First-principles data

formula & system & theory & remark & result \\
\hline
(011) head-to-tail 90° domain wall in ferroelectric orthorhombic Hf$_{0.75}$Zr$_{0.25}$O$_{2}$ (Pca21) & a twin that exchanges b and c, by the operation (a,c,b), cations ordered with one Zr in each 12-atom cell & r2SCAN & not checked against measurements & wall energy 323.4 mJ/m²; barrier for the whole wall to move one step (with oxygen staying in its cation tetrahedron) 11.6 mJ/m²; change in polarization across the wall (with oxygen staying in its cation tetrahedron) 73.8 μC/cm² \\
the 180° domain wall on (010) in polar orthorhombic (Pca21) HfO2 & with the tetragonal pattern kept and the polar layers in register, at -3% biaxial strain across the polar axis & LDA on r²SCAN+rVV10 geometries & not checked against measurements & wall energy 543.2 mJ/m²; barrier for the whole wall to move one step (with oxygen staying in its cation tetrahedron) 1.9 mJ/m² \\
180° domain wall on the (010) plane of Pca2_1 ZrO$_{2}$ & tetragonal pattern, in-register polar layers, -2% biaxial strain perpendicular to the polar axis & PBEsol & not checked against measurements; the cell's two walls differ & wall energy 295.8 mJ/m²; barrier for the whole wall to move one step (with oxygen staying in its cation tetrahedron) 30.5 mJ/m² \\
180° domain wall on the (010) plane of Pca2_1 Hf$_{0.5}$Zr$_{0.5}$O$_{2}$ & with the tetragonal pattern reversed and the polar layers shifted by half a cell, cations ordered in planes that alternate along a & HSE06 on r²SCAN+rVV10 geometries & not checked against measurements & wall energy 363.7 mJ/m²; barrier for the whole wall to move one step (with oxygen staying in its cation tetrahedron) 258.8 mJ/m² \\
the 180° domain wall on (31-40) in wurtzite ZnO & an IDB* with a kink every 3½ cells, whose step moves those kinks, at +2% biaxial strain across the polar axis & r²SCAN+rVV10 & not checked against measurements & wall energy 174.3 mJ/m²; barrier for the whole wall to move one step 47.1 mJ/m²; field that removes the barrier for the whole wall to move at 0 K 13 MV/cm; change in polarization across the wall 152.5 μC/cm² \\
(31-40) 180° domain wall in wurtzite GaN & IDB* with kinks 3.5 u.c. apart, migration step = shift of the existing kinks, +1% biaxial strain ⊥ c & HSE06 on r²SCAN+rVV10 geometries & not checked against measurements & wall energy 326.2 mJ/m²; barrier for the whole wall to move one step 142.0 mJ/m² \\
180° domain wall on the (100) plane of Pca2_1 Zr$_{0.75}$Hf$_{0.25}$O$_{2}$ & with the tetragonal pattern reversed and the polar layers in register, cations ordered with one Hf in each 12-atom cell & LDA on r²SCAN+rVV10 geometries & not checked against measurements & wall energy 229.1 mJ/m²; barrier for the whole wall to move one step (with oxygen crossing the cation plane) 60.1 mJ/m² \\
(10-10) 180° domain wall in wurtzite Zn$_{0.500}$Mg$_{0.500}$O & zigzag-type IDB*, one random solid-solution snapshot, N = 216 sites & HSE06 on r²SCAN+rVV10 geometries & not checked against measurements & wall energy 126 mJ/m²; mean barrier for the wall to move one step, held flat 204 mJ/m² \\